DFT results

transition-state theory on r²SCAN+rVV10 predicts that an Ir adatom on Cu(111) (remark: this method missed its lab check on barriers; only a scale, as the barrier is under 3 kT) has a rate per path of hopping in the easiest direction (25 °C) of 4.3e+11 s⁻¹, a rate per path of hopping in the easiest direction (100 °C) of 5.6e+11 s⁻¹, a rate per path of hopping in the easiest direction (250 °C) of 7.7e+11 s⁻¹ and a rate per path of hopping in the easiest direction (400 °C) of 9.2e+11 s⁻¹.
transition-state theory on RPBE with r²SCAN+rVV10's prefactor predicts that a Mo adatom on W(110) (remark: the same calculation in r2SCAN+rVV10 missed its lab check on barriers) has a rate per path of hopping in the easiest direction (25 °C) of 0.14 s⁻¹, a rate per path of hopping in the easiest direction (100 °C) of 62 s⁻¹, a rate per path of hopping in the easiest direction (250 °C) of 64000 s⁻¹ and a rate per path of hopping in the easiest direction (400 °C) of 3e+06 s⁻¹.
transition-state theory on r²SCAN+rVV10 with rev-vdW-DF2's prefactor gives a single Mg adatom on bare θ-TaN(0001), ending in Ta (remark: this method missed its lab check on barriers; the slab's magnetism may be an artefact; only a scale, as the barrier is under 3 kT) a rate per path of hopping in the easiest direction (400 °C) of 2.3e+11 s⁻¹.
transition-state theory on RPBE predicts that an Ir adatom on Co(10-10) (remark: the same calculation in r2SCAN+rVV10 missed its lab check on barriers) has a rate per path of hopping in the easiest direction (25 °C) of 8.5e+10 s⁻¹.